Task: estimate the HSE06 ΔSCF result for an O atom (bonded to 1 Si at 1.60 Å and 1 Zr at 2.04 Å with an angle of 103°; 0.9 Å into the amorphous SiO2 from the interface) in a stack of orthorhombic Hf₀.₅Zr₀.₅O₂(100) film on an amorphous SiO₂ substrate (remark: atoms' shifts narrowly missed their lab check; one small model of the interface; the alloy is an ordered stand-in; includes this model's interface dipole).
Answer: core-level O 1s binding-energy shift (relative to the mean line inside the orthorhombic Hf0.5Zr0.5O2) -0.44 eV

Task: estimate the r2SCAN ΔSCF on r2SCAN+rVV10 geometries result for an O atom (in C2F3O2; bonded to C, and to Ti of the surface) of the adsorbed product of the step OH* + CF3COOH → O2CCF3* + H2O on hydroxylated anatase TiO2(001), with 4.7 terminal OH per nm² (coverage 0.78 per nm²) (remark: not checked against measurements; the real surface's full reconstruction is left out; the product may have lower forms).
Answer: core-level O 1s binding-energy shift (relative to O bonded to C in gaseous CF3COOH) -1.72 eV, initial-state part of the O 1s shift (relative to O bonded to C in gaseous CF3COOH) 0.52 eV and final-state (screening) part of the O 1s shift (relative to O bonded to C in gaseous CF3COOH) -2.24 eV

Task: estimate the LAK ΔSCF on r2SCAN geometries result for an O atom (neighbours Ga at 1.91 Å (which has 4 O), Zn at 1.95 Å (4 O), In at 2.17 Å (5 O)) in InGaZnO₄ (amorphous, low density, 5.24 g/cm³) (undefected host, quenched structure no. 1) (remark: not checked against measurements; a learned potential made the glass).
Answer: core-level O 1s binding-energy shift (relative to its element's mean in the defect-free film) 0.35 eV

Q: What does LAK ΔSCF on r2SCAN geometries give for an O atom (bonded to 3 Hf at 1.99 to 2.52 Å; 4.1 Å into the amorphous HfO2 from the electrode's outer plane) in a stack of TaN(001)/a-HfO₂/TaN(001) stack (remark: atoms' shifts narrowly missed their lab check; one small model of the interface; the shift's zero is unsure by a few tenths of an eV)?
A: The core-level O 1s binding-energy shift (relative to the mean line 3 to 5.5 Å from the metal in the amorphous HfO2) is -0.26 eV.

Task: estimate the r2SCAN ΔSCF result for an O atom (neighbours Ga at 1.85 Å (which has 4 O), In at 2.04 Å (5 O), In at 2.22 Å (5 O); 2.87 Å from the defect) at an O vacancy (charge +2; the missing O was bonded to 3 In; nearest metals In at 2.3 Å, In at 2.5 Å, In at 3.0 Å, In at 3.2 Å and In at 3.5 Å) in amorphous In-Ga-Zn-O (In:Ga:Zn = 10:1:1) (remark: not checked against measurements; a learned potential made the glass; without the cell's charged background, about 0.2 eV higher per unit of positive charge).
Answer: core-level O 1s binding-energy shift (relative to its element's mean in the defect-free film) 0.64 eV

Task: estimate the HSE06 ΔSCF result for an O atom (bonded to 1 Si at 1.60 Å and 1 Al at 1.76 Å with an angle of 175°; 3.3 Å from the defect's centre; 1.2 Å into the amorphous Al2O3 from the interface) at a Si dangling bond (backed by three Si) (charge +1; 1.0 Å into the Si from the interface) in a stack of Al2O3 on Si(001) (remark: atoms' shifts narrowly missed their lab check; one small model of the interface).
Answer: core-level O 1s binding-energy shift (relative to the mean line inside the amorphous Al2O3 without the defect) -0.62 eV

Q: What does HSE06 ΔSCF give for an O atom (bonded to 2 Si at 1.63 Å with an angle of 134°; 2.9 Å into the amorphous SiO2 from the Si0.75Ge0.25/SiO2 interface at the channel's upper face) in a stack of HfO2/SiO2 on Si0.75Ge0.25(001) strained to Si (remark: atoms' shifts narrowly missed their lab check; one small model of the interface; the alloy is an ordered stand-in)?
A: The core-level O 1s binding-energy shift (relative to the mean line inside the amorphous SiO2 on the channel's upper face) is 0.02 eV.

Task: estimate the RPBE ΔSCF on r2SCAN+rVV10 geometries result for an O atom (in CO; bonded to C) of reacted CoCp(CO)2 (split into C6H5CoO (on W) and CO (on W)) on bare W(110) (coverage 0.88 per nm²) (remark: not checked against measurements; other products may be lower).
Answer: core-level O 1s binding-energy shift (relative to O bonded to C in gaseous CoCp(CO)2, after adding the adsorbate-free surface's work function) -3.09 eV

Q: What does r2SCAN ΔSCF give for the O atom (of those within 4 Å) whose 1s level changes most at an O vacancy holding two H (charge 0) in amorphous In-Zn oxide (In:Zn = 1:3) (remark: not checked against measurements; a learned potential made the glass; some sites include a lasting rearrangement of the glass)?
A: The core-level O 1s binding-energy shift (relative to its element's mean in the defect-free film, mean over 4 sites) is -0.16 eV, the core-level O 1s binding-energy shift (relative to its element's mean in the defect-free film, lowest of 4 sites) is -0.41 eV, the core-level O 1s binding-energy shift (relative to its element's mean in the defect-free film, highest of 4 sites) is 0.07 eV and the scatter (1σ) of the core-level O 1s binding-energy shift (over 4 sites) is 0.25 eV.

Q: What does LAK ΔSCF on r2SCAN geometries give for an O atom (neighbours In at 2.05 Å (which has 5 O), In at 2.11 Å (6 O), In at 2.12 Å (6 O)) in amorphous In-Zn oxide (In:Zn = 5:1) (defect-free, quenched sample 1) (remark: not checked against measurements; a learned potential made the glass)?
A: The core-level O 1s binding-energy shift (relative to its element's mean in the defect-free film) is -0.09 eV.

Q: What does PBEsol ΔSCF on HSE06 geometries give for an O atom (bonded to 2 Si at 1.63 to 1.64 Å with an angle of 125°; 3.1 Å from the defect's centre; 2.6 Å into the amorphous SiO2 from the interface at the Si face (0001) of 4H-SiC) at a Si dangling bond (backed by three C) with added F (charge 0; 0.1 Å into the 4H-SiC from the interface at the Si face (0001) of 4H-SiC) in a stack of SiO2 on the polar faces of 4H-SiC (model 2) (remark: atoms' shifts narrowly missed their lab check; one small model of the interface)?
A: The core-level O 1s binding-energy shift (relative to the same atom without the defect) is -0.12 eV, the initial-state part of the O 1s shift (relative to the same atom without the defect) is -0.19 eV and the final-state (screening) part of the O 1s shift (relative to the same atom without the defect) is 0.07 eV.

Q: What does HSE06 ΔSCF give for an O atom (bonded to 1 H at 0.96 Å and 1 Si at 1.61 Å with an angle of 115°; 3.8 Å into the amorphous SiO2 from the interface) in a stack of SiO₂ on (001) silicon (remark: atoms' shifts narrowly missed their lab check; one small model of the interface)?
A: The core-level O 1s binding-energy shift (relative to the mean line inside the amorphous SiO2) is -0.11 eV.

Q: What does HSE06 ΔSCF on r2SCAN+rVV10 geometries give for an O atom (in C6H14O3V; bonded to C and V; one of 2 alike) of the adsorbed product of the step O-H* + VO(OiPr)3 → O-VO(OiPr)2* + iPrOH on SiO₂(101) (α-cristobalite, single SiOH: 4.9 nm⁻²) (coverage 0.61 × 10¹⁴ cm⁻²) (remark: not checked against measurements; the product may have lower forms)?
A: The core-level O 1s binding-energy shift (relative to O bonded to C and V in gaseous VO(OiPr)3) is 0.57 eV.

Q: What does HSE06 ΔSCF give for an O atom (bonded to 3 Hf at 2.06 to 2.25 Å and 1 La at 2.49 Å; 2.5 Å into the amorphous HfO2 from the SiO2/HfO2 interface nearest the channel's lower face) in a stack of La-doped HfO₂/SiO₂ bilayer on the Si(001) substrate (remark: atoms' shifts narrowly missed their lab check; one small model of the interface; includes this model's interface dipole)?
A: The core-level O 1s binding-energy shift (relative to the mean line inside the amorphous SiO2 on the channel's upper face) is -2.00 eV.

Task: estimate the HSE06 ΔSCF result for an O atom (bonded to 3 Al at 1.78 to 2.00 Å; 6.4 Å from the defect's centre; 5.0 Å into the amorphous Al2O3 from the interface at the Ga face (0001) of Al0.25Ga0.75N) at an O vacancy (charge +1; spin moment 1 μB; 3.2 Å into the amorphous Al2O3 from the interface at the N face (000-1) of Al0.25Ga0.75N) in a stack of Al₂O₃ on (0001) Al₀.₂₅Ga₀.₇₅N (remark: atoms' shifts narrowly missed their lab check; one small model of the interface; the glass has partly ordered; the mean of any spin-split line).
Answer: core-level O 1s binding-energy shift (relative to the mean line inside the amorphous Al2O3 without the defect) -0.09 eV

Q: What does LAK ΔSCF on r2SCAN geometries give for an O atom (neighbours Ga at 1.87 Å (which has 4 O), Ga at 1.88 Å (4 O), Zn at 2.16 Å (5 O); 1.51 Å from the defect) at an O vacancy (charge +2; the missing O was bonded to 2 In, 1 Ga and 1 Zn; nearest metals Zn at 1.9 Å, Ga at 2.0 Å, In at 2.4 Å, In at 2.6 Å and Ga at 3.3 Å) in amorphous In-Ga-Zn-O (In:Ga:Zn = 2:1:2) (remark: not checked against measurements; a learned potential made the glass; without the cell's charged background, about 0.2 eV higher per unit of positive charge)?
A: The core-level O 1s binding-energy shift (relative to its element's mean in the defect-free film) is 0.74 eV.

Q: What does r2SCAN ΔSCF give for an O atom (neighbours Ga at 1.89 Å (which has 4 O), Ga at 1.92 Å (4 O), In at 2.25 Å (5 O), In at 2.53 Å (5 O); 2.51 Å from the defect) at an O vacancy (charge +2; the missing O was bonded to 1 In and 3 Ga; nearest metals In at 2.0 Å, Ga at 2.2 Å, Ga at 2.4 Å, Ga at 2.8 Å and Ga at 3.3 Å) in amorphous In-Ga oxide (In:Ga = 1:5) (remark: not checked against measurements; a learned potential made the glass; includes a lasting rearrangement of the glass; without the cell's charged background, about 0.2 eV higher per unit of positive charge)?
A: The core-level O 1s binding-energy shift (relative to its element's mean in the defect-free film) is 0.69 eV.

Task: estimate the LAK ΔSCF on r2SCAN geometries result for an O atom (neighbours Ga at 1.87 Å (which has 4 O), Ga at 1.89 Å (6 O), In at 2.11 Å (5 O); 2.99 Å from the defect) at an O vacancy holding one H (charge -1; as H on metal; the missing O was bonded to 2 Ga and 1 Zn; nearest metals Zn at 1.9 Å, Ga at 2.0 Å, Ga at 2.7 Å, Ga at 3.2 Å and In at 3.4 Å) in amorphous In-Ga-Zn oxide (In:Ga:Zn = 1:3:2) (remark: not checked against measurements; a learned potential made the glass; metals trap two of the electrons, and in HSE06 such forms are almost never as stable as charge +1; without the cell's charged background, about 0.2 eV higher per unit of positive charge).
Answer: core-level O 1s binding-energy shift (relative to its element's mean in the defect-free film) -0.14 eV

Q: What does PBEsol ΔSCF on HSE06 geometries give for an O atom (bonded to 1 Ga at 1.90 Å, 1 Hf at 2.11 Å and 2 In at 2.22 to 2.29 Å; 2.4 Å from the defect's centre; 1.2 Å into the amorphous In3GaZn2O8 from the interface) at an O vacancy (charge 0; 1.6 Å into the amorphous In3GaZn2O8 from the interface) in a stack of a-HfO₂-coated a-In₃GaZn₂O₈ (remark: atoms' shifts narrowly missed their lab check; one small model of the interface)?
A: The core-level O 1s binding-energy shift (relative to the same atom without the defect) is 0.30 eV, the initial-state part of the O 1s shift (relative to the same atom without the defect) is 0.58 eV and the final-state (screening) part of the O 1s shift (relative to the same atom without the defect) is -0.28 eV.

Task: estimate the HSE06 ΔSCF on r2SCAN+rVV10 geometries result for an O atom (in C13H17HfO; bonded to C and Hf; accepting an H bond from O) of the adsorbed product of the step O-H* + Hf(MeCp)2Me(OMe) → O-Hf(MeCp)2(OMe)* + CH4 on hydroxylated α-Al2O3(0001), with 15.3 bridging OH per nm² (coverage 0.73 per nm²) (remark: not checked against measurements; the product may have lower forms).
Answer: core-level O 1s binding-energy shift (relative to O bonded to C and Hf in gaseous Hf(MeCp)2Me(OMe)) -1.11 eV

Q: What does HSE06 ΔSCF give for an O atom (bonded to 3 Hf at 2.13 to 2.40 Å and 1 In at 2.19 Å; 1.6 Å into the amorphous HfO2 from the interface) in a stack of HfO₂/In-terminated InAs(001) (remark: atoms' shifts narrowly missed their lab check; one small model of the interface)?
A: The core-level O 1s binding-energy shift (relative to the mean line inside the amorphous HfO2) is 0.12 eV.

Q: What does HSE06 ΔSCF on r2SCAN geometries give for substitutional gold on the indium site (Au_{In}) in c-indium oxide (charge +2, on the In site with 6 O at 2.18 Å, atom: O with 1 Au at 2.03 Å and 3 In at 2.23 to 2.29 Å, 2.0 Å from the defect) (remark: such values missed their lab check)?
A: The core-level O 1s binding-energy shift (relative to the perfect crystal) is 1.43 eV.

Q: What does HSE06 ΔSCF give for an O atom (bonded to 2 Si at 1.59 to 1.65 Å with an angle of 163°; 1.6 Å from the defect's centre; 0.4 Å into the amorphous SiO2 from the interface) at a Si dangling bond (backed by one Ge, one O and one Si) (charge +1; 1.0 Å into the Si0.5Ge0.5 from the interface) in a stack of SiO₂ on the (001) surface of Si₀.₅Ge₀.₅ constrained in plane to the silicon lattice (remark: atoms' shifts narrowly missed their lab check; one small model of the interface; the alloy is an ordered stand-in)?
A: The core-level O 1s binding-energy shift (relative to the mean line inside the amorphous SiO2 without the defect) is -0.19 eV.

Q: What does r2SCAN ΔSCF give for an O atom (bonded to 4 Hf at 2.06 to 2.81 Å; 4.6 Å into the monoclinic HfO2(010) from the electrode's outer plane) in a stack of O-enriched TiN(001)/monoclinic HfO₂(010)/TiN(001) heterostructure (O excess of 7.5 nm⁻²) (remark: atoms' shifts narrowly missed their lab check; one small model of the interface; the shift's zero is unsure by a few tenths of an eV)?
A: The core-level O 1s binding-energy shift (relative to the mean line 3 to 5.5 Å from the metal in the monoclinic HfO2(010)) is -0.03 eV.